DFT results

Q: What does HISS give for orthorhombic GaAlAu₄Y₆ in No. 47?
A: The computed band gap is 0.00 eV.

Q: What does PET-OMat-S (machine-learned potential) give for orthorhombic SnFeMn in No. 62?
A: The formation energy from the elements is 0.12 eV atom⁻¹.

Q: What does DFT-HSE06 give for rhombohedral ordered Mg₀.₈Zn₀.₂S in No. 166?
A: The computed band gap is 2.87 eV.

Q: What does DFT-r2SCAN give for monoclinic V₂La₅O₁₂ in No. 12 (FM state)?
A: The hole eff. mass (directional harmonic avg.) is 2.890 m_e and the max. atomic spin moment ms is 0.532 Bohr magnetons.

Task: estimate the DFT-PBEsol result for CeCoSi in P4/nmm (+1.5% uniaxial strain along [001], other dimensions held).
Answer: mean nearest-neighbour (NN) spacing 2.525 Å, shortest center-to-vertex distance in the Si coordination polyhedron 2.310 Å and maximum first-shell Si–neighbour separation r_max 2.310 Å

Q: What does DFT-r2SCAN give for cubic CrSc₃N in No. 221 (remark: not the ground state)?
A: The C44 is 74.76 GPa, the max. atomic spin moment ms is 4.386 Bohr magnetons, the Poisson's ratio from the Hill-averaged bulk and shear moduli is 0.224, the polycrystalline P-wave velocity is 7.225 km s⁻¹, the shear sound speed (polycrystalline) is 4.311 km s⁻¹ and the elastic Debye temperature θD is 543.9 K.

Task: estimate the DFT-PBEsol result for antifluorite PbMg₂.
Answer: frequency of the lowest Γ-point optical mode (negative values denote imaginary frequencies) 174.4 cm^-1

Task: estimate the DFT-PBEsol result for rhombohedral BiRbSTe in No. 160 (remark: doubtful).
Answer: hole eff. mass (directional harmonic avg.) 0.846 m_e

Task: estimate the DFT-PBEsol result for orthorhombic Al₅GaAs₆ in No. 25 (0.5 GPa).
Answer: mean atomic volume 22.7 Å^3/atom

Q: What does DFT (LDA) give for In2BSbAs2 in Imm2 (-1% uniaxial strain along [100])?
A: The DOS near EF (about ±0.2 eV) is 0.130 states/eV per atom.

Q: What does MACE-MPA-0 (machine-learned potential) give for monoclinic Ag₂CuO in No. 12?
A: The formation energy from the elements is -0.14 eV atom⁻¹.

Task: estimate the N12 result for BaCu2TiS4 in I222.
Answer: mean atomic volume 22.3 Å^3/atom

Task: estimate the PET-MAD-S 1.6 (machine-learned potential) result for wurtzite ZnPo.
Answer: frequency of the lowest Γ-point optical mode (negative values denote imaginary frequencies) 34.78 cm^-1

Q: What does DFT-PBEsol give for orthorhombic Pt₅Mn in No. 65 (remark: doubtful)?
A: The MAE per atom (> 0 for easy axis) is -0.067 meV per atom and the magneto-crystalline anisotropy energy (MAE) per volume (positive values favour an easy axis) is -0.729 MJ/m³.

Q: What does WC+SOC give for Ba2Cu2PAs in P-6m2 (+3% biaxial strain in the (10-10) plane)?
A: The DOS near EF (about ±0.2 eV) is 0.183 states/eV per atom.

Q: What does optPBE-vdW give for tetragonal W₅Zr₄Ta in No. 123?
A: The formation energy from the elements is 0.16 eV atom⁻¹.

Q: What does PET-OMat-S (machine-learned potential) give for tetragonal Ta₆W in No. 139?
A: The K0 is 195 GPa.

Task: estimate the PBEsol+D3(BJ) result for rhombohedral COSe in No. 160.
Answer: formation energy from the elements -0.16 eV atom⁻¹

Q: What does DFT-PBEsol give for ReNiSn in P-43m (at 15 GPa)?
A: The magnetic moment per atom is 0.00 Bohr magnetons per atom.

In experiments on Cu2GeSe3 (Imm2), the band gap is 0.78 eV (direct).
Task: estimate the DFT-HSE06 result for orthorhombic Cu₂GeSe₃ in No. 36.
Answer: computed band gap 0.93 eV

Task: estimate the WC result for rhombohedral InAlLa₂O₆ in No. 148.
Answer: mean atomic volume 12.4 Å^3/atom

Q: What does MS0 give for monoclinic Cr₂Au₂O₇ in No. 12?
A: The DOS near EF (about ±0.4 eV) is 0.373 states/eV per atom.

Q: What does DFT-PBEsol give for trigonal Cd₃MgSe₂Te₂ in No. 156?
A: The effective mass of electrons is 0.08 m_e.

Task: estimate the DFT-r2SCAN result for monoclinic Au₆MnTa in No. 12.
Answer: polycrystalline P-wave velocity 3.543 km s⁻¹, shear sound speed (polycrystalline) 1.506 km s⁻¹ and elastic Debye temperature θD 196.6 K

Task: estimate the vdW-DF2 result for tetragonal NbCu₃Se₄ in No. 121.
Answer: mean atomic volume 24.7 Å^3/atom

Q: What does DFT-r2SCAN give for tetragonal Ru₅Co₄Nb in No. 123?
A: The magnetic moment per atom is 0.75 Bohr magnetons per atom.

Q: What does DFT-r2SCAN give for a free-standing 2D crystal of CuCl₂ (uniaxial strain of +2.4% in the sheet plane, transverse to the shortest primitive vector) (remark: doubtful)?
A: The magnetic moment per atom is 0.33 Bohr magnetons per atom.

Task: estimate the DFT-HSE06 result for La2AlGaO6 in R-3.
Answer: computed band gap 5.94 eV

Q: What does rVV10 give for monoclinic C₇H₁₁NO₄ in No. 4 (1 GPa) (remark: doubtful)?
A: The effective mass of electrons is 3.88 m_e.

Task: estimate the MACE-MPA-0+D3(BJ) (machine-learned potential) result for cubic TiHfPb₂O₆ in No. 225.
Answer: frequency of the lowest Γ-point optical mode (negative values denote imaginary frequencies) -129.6 cm^-1

Q: What does DFT-PBEsol give for monoclinic Fe₂Y₄Cd₃ in No. 10 (FM state)?
A: The mean atomic volume is 22.1 Å^3/atom.

Task: estimate the DFT-PBEsol result for hexagonal Mg₅Na in No. 191 (remark: without LO-TO splitting).
Answer: highest-frequency Γ mode without LO–TO splitting 309 cm^-1